Calculated properties

Si–N bond cleavage in Si(NH2)2(OH)-NHSiH3 (silicon nitride cluster model) via acid hydrolysis with aqueous H3O⁺, plus 2 explicit H2O, etchant conc. 1 M, proceeding associatively | DLPNO-CCSD(T)/CBS//B3LYP-D4 plus ωB97M-V/SMD solvation (remark: this method missed its lab check; the change with temperature is unreliable; probably overstates the barrier, as another protonated group would leave first; ωB97M-V's Si-N barriers are far below those from measured etch rates) | log10 of the Eyring rate constant per bond (s⁻¹) at 80 °C and 1 M etchant: 2.3 | log10 of the Eyring rate constant per bond (s⁻¹) at 160 °C and 1 M etchant: 4.0
rupture of the Al-N linkage in the Al(NH2)2(NH3)-NHAl(NH2)2(NH3) cluster (a model of AlN) by H2O2 with its O-O bond intact, in water, 3 additional explicit water molecules, 1 M etchant, pathway in which the metal first binds the incoming group | PBE0-D3(BJ)/SMD//B3LYP-D4 (remark: this method missed its lab check; the change with temperature is unreliable; the metal has fewer neighbors than in many solids, so may react far more easily than its film; the metal may hold too few waters; ωB97M-V's barriers on metals are below measured ones; forms with a further bridge, which can be much lower, were left out) | log10 of the Eyring rate constant per bond (s⁻¹) at 80 °C and 1 M etchant: 5.5
breaking of the Hf-O bond in a cluster model of HfO2, Hf(OH)3-OHf(OH)3, on reaction with H3PO4 in the aqueous phase, 3 additional explicit water molecules, 1 M etchant, pathway in which the metal first binds the incoming group | ωB97M-V/C-PCM//B3LYP-D4 (remark: this method missed its lab check; the change with temperature is unreliable; the metal has fewer neighbors than in many solids, so may react far more easily than its film; the metal may hold too few waters; ωB97M-V's barriers on metals are below measured ones; forms with a further bridge, which can be much lower, were left out) | log10 of the Eyring rate constant per bond (s⁻¹) at 80 °C and 1 M etchant: 4.3 | log10 of the Eyring rate constant per bond (s⁻¹) at 160 °C and 1 M etchant: 5.9
aqueous cleavage of the Zn-O bond of Zn(OH)(H2O)2-OZn(OH)(H2O)2 (a cluster model of an oxide of In, Ga, Zn or Sn, such as IGZO or ITO) by HF2⁻ with NH4⁺, 1 M pre-complexed etchant, +3 explicit H2O, new metal-ligand bond forms first | PBE0-D3(BJ)/SMD//B3LYP-D4 (remark: this method missed its lab check; the change with temperature is unreliable; the metal has fewer neighbors than in many solids, so may react far more easily than its film; the metal may hold too few waters; ωB97M-V's barriers on metals are below measured ones; forms with a further bridge, which can be much lower, were left out) | log10 of the reaction rate per bond in 1/s from the Eyring equation at 80 °C with the preassociated etchant complex at 1 M: 2.5
breaking of the In-N bond in a cluster model of InN, In(OH)2(H2O)-NH2, on reaction with H3PO4 in the aqueous phase, 3 additional explicit water molecules, 1 M etchant, pathway in which the metal first binds the incoming group | LC-ωPBE-D3(BJ)/SMD//B3LYP-D4 (remark: this method missed its lab check; the change with temperature is unreliable; the metal has fewer neighbors than in many solids, so may react far more easily than its film; the metal may hold too few waters; ωB97M-V's barriers on metals are below measured ones) | log10 of the Eyring rate constant per bond (s⁻¹) at 80 °C and 1 M etchant: 4.2 | log10 of the Eyring rate constant per bond (s⁻¹) at 160 °C and 1 M etchant: 6.0
OH⁻-mediated Ta–O bond scission in the Ta2O5 model cluster TaO(OH)2-OTaO(OH)2 in water, with 3 extra water molecules treated explicitly, 1 mol L⁻¹ etchant, via hydrolysis | PBE0-D3(BJ)/SMD//B3LYP-D4 (remark: this method missed its lab check; the change with temperature is unreliable; the metal has fewer neighbors than in many solids, so may react far more easily than its film; the metal may hold too few waters; ωB97M-V's barriers on metals are below measured ones; forms with a further bridge, which can be much lower, were left out) | log10 of the Eyring rate constant per bond (s⁻¹) at 80 °C and 1 M etchant: 5.4
the aqueous cleavage of the Si-O bond of Si-OH at a corner of the cube Si8O12, whose other corners bear H (a cluster model of SiO2) by acid hydrolysis with H3O⁺, 3 further explicit waters, etchant at 1 mol/L, associative path | ωB97M-V/C-PCM//B3LYP-D4 (remark: this method missed its lab check; the change with temperature is unreliable; probably too high, as the hydronium must stay beside the bond) | log10 of the Eyring rate constant per bond (s⁻¹) at 80 °C and 1 M etchant: -2.5 | log10 of the Eyring rate constant per bond (s⁻¹) at 160 °C and 1 M etchant: -1.5
Ge-Ge bond scission of the native-oxide-covered Ge model cluster Ge(OGeH3)2(GeH3)-GeH3 by HF2⁻ in water, direct reaction in 1 M etchant without forming an adduct, 3 extra explicit solvent waters | r²SCAN-D4/SMD//B3LYP-D4 (remark: this method missed its lab check; the change with temperature is unreliable; ωB97M-V's barriers for Ge and SiGe are far above those from measured etch rates) | log10 of the Eyring rate constant per bond (s⁻¹) at 80 °C and 1 M etchant: -5.2
breaking of the germanium-germanium bond in GeH2(OH)-GeH3 (a molecular model of germanium) by the NH2O⁻ ion in water, plus 3 explicit H2O, etchant conc. 1 M, proceeding associatively | ωB97M-V/C-PCM//B3LYP-D4 (remark: this method missed its lab check; the change with temperature is unreliable; ωB97M-V's barriers for Ge and SiGe are far above those from measured etch rates) | log10 of the Eyring rate constant per bond (s⁻¹) at 80 °C and 1 M etchant: 2.6
OH⁻-mediated Si–O bond scission in aqueous Si(CH2Cl)(CH3)2-OSiH3 (a molecular model of a silylated oxide or low-dielectric-constant film), plus 3 explicit H2O, etchant conc. 1 M, proceeding associatively | r²SCAN-D4/SMD//B3LYP-D4 (remark: this method missed its lab check; the change with temperature is unreliable) | log10 of the Eyring rate constant per bond (s⁻¹) at 80 °C and 1 M etchant: 1.9
OH⁻-mediated Al–As bond scission in the AlAs model cluster Al(OH)2(H2O)-AsH2 in water, with 3 extra water molecules treated explicitly, 1 mol L⁻¹ etchant, via hydrolysis | PBE0-D3(BJ)/SMD//B3LYP-D4 (remark: this method missed its lab check; the change with temperature is unreliable; the metal has fewer neighbors than in many solids, so may react far more easily than its film; the metal may hold too few waters; ωB97M-V's barriers on metals are below measured ones) | log10 of the Eyring rate constant per bond (s⁻¹) at 80 °C and 1 M etchant: 9.2
the aqueous cleavage of the Ge-Ge bond of Ge(GeH3)3-GeH3 (a cluster model of germanium) by HF with H3O⁺, 3 further explicit waters, etchant at 1 mol/L, its parts already together, dissociative path | PBE0-D3(BJ)/SMD//B3LYP-D4 (remark: this method missed its lab check; the change with temperature is unreliable; ωB97M-V's barriers for Ge and SiGe are far above those from measured etch rates) | log10 of the reaction rate per bond in 1/s from the Eyring equation at 80 °C with the preassociated etchant complex at 1 M: -13.6